Computed values

GeSi5N8 [I-4], (110) plane strained biaxially by +1% / GLLB-SC / average electron effective mass 0.55 m_e
ZrO2 [P42/nmc], +2.4% uniaxial strain along [001] / PBEsol / average Poisson strain -0.247 %